Calculated properties

Task: estimate the r2SCAN+rVV10 result for (cyclopentadienyl)tris(dimethylamido)hafnium adsorbed on a full inhibitor layer of (dimethylamino)trimethylsilane (bound by SiMe3(NMe2) → SiC5H14N* + ½ H2; 2.0 per nm²), less one molecule per cell, on bare W(110) (1.48 nm² cell).
Answer: nearest-neighbour distance from the molecule's C to surface W 2.13 Å, vertical distance of the precursor's Hf above the undisturbed layer's highest heavy atom -0.5 Å and total Bader charge of the adsorbed molecule -1.07 e